First-principles data

At the transition-state theory on r2SCAN+rVV10 with PBEsol's prefactor level, a single tantalum adatom at an A-type step, with its square microfacet, on Pd(111) (remark: this method missed its lab check on barriers; the adatom is metastable, as it's lower once it enters or rearranges the surface; the program warned about an electronic state; the slab's magnetism may be an artefact; the prefactor is assumed, and may be tenfold off) shows a frequency per pathway of exchange descent at the step edge at 25 °C of 3.6e+06 s⁻¹, a frequency per pathway of exchange descent at the step edge at 100 °C of 5.6e+07 s⁻¹, a frequency per pathway of exchange descent at the step edge at 250 °C of 1.3e+09 s⁻¹ and a frequency per pathway of exchange descent at the step edge at 400 °C of 7.4e+09 s⁻¹.